{"formula": "RbCo2Se2", "sg": "I4/mmm, No. 139", "case": "S substituting for Se, 1 in 10", "xc": "PBEsol+DMFT", "maximum dynamically screened moment of a d shell in the paramagnetic state [μB]": 0.687, "instantaneous d-shell moment (maximum over sites) [μB]": 1.589}